Simulation summary

Within LDA, a neutral In monovacancy (VIn) (site 5 of 5) in tetragonal In$_{12}$SnBi$_3$ (P4/mmm) (32-atom cell, from the pure elements) (remark: doubtful: it includes the strain energy of another functional's geometry) is found to have a formation energy of 0.32 eV.

Within BEEF-vdW, Ti3Co5Al2 (P4/mmm) is found to have a net magnetic moment μ of 0.28 μB per atom.

Within r²SCAN, Ga on the Al site (GaAl) (site 4 of 4) in tetragonal Pt$_3$Ni$_4$Al$_7$ (P4/mmm) (14.3% Ga) is found to have a density of states N(E) averaged over approximately E$_F$ ± 0.4 eV of 0.398 states/eV per atom.

Within BEEF-vdW, a neutral Pt vacancy in Pt3Pd3GeSi2 (P3) (27-atom cell) is found to have a density of states N(E) averaged over approximately E$_F$ ± 0.4 eV of 0.248 states/eV per atom.

Within PBEsol, monoclinic LaPdAuSn$_2$ (P2$_1$/m) is found to have a cell volume per atom of 22.8 Å³ per atom.

Within r²SCAN, a neutral Si monovacancy (VSi) (11-fold site) in trigonal Fe$_2$Si$_3$ (P$\bar{3}$m1) (30-atom cell) is found to have an average outward relaxation of the first-neighbor shell around the defect of -0.010 Å and a largest displacement of a host atom of 0.124 Å.

The (110) facet of tetragonal molybdenum monophosphide (I4$_1$md) (5.6 Å film) was studied in PBEsol, where its work function equals 4.50 eV.

A (001) surface slab of LaCoGe$_2$ (about 8 Å thick) was studied in LDA, where its density of states N(E) averaged over approximately E$_F$ ± 0.2 eV equals 0.864 states/eV per atom.

SrUO4 (R-3m) was studied in HSE06 (remark: doubtful), where its hole effective mass (harmonic mean over directions) equals 1.476 mₑ.

Sc6TeO12 (R-3) was studied in PBEsol, where its formation energy from the elements equals -3.15 eV per atom.

The (11$\bar{2}$0) facet of trigonal AgCu$_3$Al$_2$ (P3m1) (8.2 Å film) was studied in EAM (force field), where its surface energy equals 1.37 J/m².

Within LDA, tetragonal LiAgAl$_2$Se$_4$ (I$\bar{4}$) (remark: doubtful: it includes the strain energy of another functional's geometry) is found to have a formation energy from the elements of -0.82 eV per atom.

tetragonal MgHf$_4$In$_5$ (P4/mmm) was studied in r²SCAN, where its cell volume per atom equals 21.5 Å³ per atom.

Within r²SCAN, the (100) facet of tetragonal La$_2$Sb (I4/mmm) (6.9 Å film) is found to have a mean NN distance of 3.299 Å, a film thickness measured between the outermost atomic centers of 5.895 Å and a smallest interatomic separation of 3.258 Å.

Within SG4, a neutral Zn-on-La antisite (17-fold site) in La3Au3Zn8 (P-1) (28-atom cell) is found to have a density of states N(E) averaged over approximately E$_F$ ± 0.4 eV of 0.492 states/eV per atom.

The (100) facet of tetragonal VCrFe (P4/nmm) (7.1 Å film) was studied in PBEsol (remark: doubtful), where its surface energy equals 3.40 J/m².

Within r²SCAN, monoclinic AlGa$_4$P$_2$As$_3$ (Cm) (remark: doubtful) is found to have a m$_e$* of 0.12 mₑ.

monoclinic Sc$_8$Sn$_2$Se$_3$S$_3$ (C2/m) was studied in PET-MAD-S 1.6 (machine-learned potential), where its transverse sound velocity v$_t$ of the polycrystalline aggregate equals 3.045 km/s and its θ$_D$ from elastic constants equals 366.9 K.

The (101) facet of tetragonal Fe$_4$Al$_3$ (I4/mmm) (8.7 Å film) was studied in PBEsol, where its net magnetic moment μ equals 1.18 μB per atom.

Within LDA, AgRhAl4Cu4 (P4/m) is found to have a calculated E$_g$ of 0.00 eV.

A neutral Sc antisite on the In site (ScIn) (site 3 of 3) in orthorhombic Sc$_3$In$_5$ (Cmmm) (32-atom cell, Sc-rich) was studied in HSE06 (remark: doubtful: it includes the strain energy of another functional's geometry), where its formation energy equals -0.36 eV.

ZrAgAl (P63/mmc) was studied in r²SCAN, where its lattice parameter a equals 4.536 Å, its lattice parameter c equals 6.272 Å, its mass density equals 6.718 g/cm³, its mean NN distance equals 2.763 Å and its smallest interatomic separation equals 2.619 Å.

Within PET-MAD-S 1.6 (machine-learned potential), the (110) surface of Ba8AuIn2 (C2/m) (11.2 Å film) is found to have a surface energy of 0.46 J/m².

orthorhombic Ba$_4$Ru$_3$O$_{10}$ (Cmce) was studied in MACE-MPA-0 (machine-learned potential), where its formation energy from the elements equals -2.03 eV per atom.

An isolated sheet of rhombohedral niobium disulphide (R$\bar{3}$m) (1 layer) was studied in LDA, where its work function equals 5.55 eV.

A neutral Ni monovacancy (VNi) in orthorhombic CoNiGe$_4$ (Fmmm) (24-atom cell) was studied in r²SCAN, where its average outward relaxation of the first-neighbor shell around the defect equals -0.024 Å and its largest displacement of a host atom equals 0.077 Å.

Within r2SCAN+SOC, the (110) surface of HfPd2Au (P4/mmm) (9.7 Å film) (remark: doubtful: it includes the strain energy of another functional's geometry) is found to have a surface energy of 1.38 J/m².

Ga on the Sn site (GaSn) (site 2 of 2) in tetragonal SnSi$_3$ (P$\bar{4}$m2) (1 in 6) was studied in LDA (remark: doubtful: it includes the strain energy of another functional's geometry), where its energy of substitution equals -0.19 eV.

Within HSE06, a neutral O interstitial in Ag6GaAl (P4/mmm) (32-atom cell) is found to have a density of states N(E) averaged over approximately E$_F$ ± 0.4 eV of 0.235 states/eV per atom.

The (100) facet of tetragonal Pb$_4$SnS$_5$ (I4/m) (9.3 Å film) was studied in HISS+SOC (remark: doubtful: the cells may differ in a second way, such as a distortion that only some of them made, so their differences needn't come from the stated change), where its VBM depth below vacuum equals 5.03 eV.

Within r2SCAN+SOC, the (100) facet of orthorhombic NbWMo$_2$ (Immm) (11.1 Å film) is found to have a density of states N(E) averaged over approximately E$_F$ ± 0.2 eV of 0.805 states/eV per atom.

orthorhombic Sc$_4$Pt$_3$Sn (Pmm2) was studied in PBEsol, where its density of states N(E) averaged over approximately E$_F$ ± 0.4 eV equals 0.681 states/eV per atom.